beta-Si₃N₄, hydrogen substituting for nitrogen (H_N), N site at Wyckoff 2c (3-fold axis), q = +2, without phonon–carrier scattering, defect density 1e20 cm⁻³, orientational average by HSE06 (partly with r2SCAN force constants) + T-matrix and Boltzmann transport (remark: the same calculation in r2SCAN missed its lab check on dopants that give free carriers; the defect's scattering is probably a little low; this method makes the pure crystal's conductivity far too high; rough, as a distortion around the defect is nearly unstable) → added thermal resistivity at 300 K 5.8 m K/kW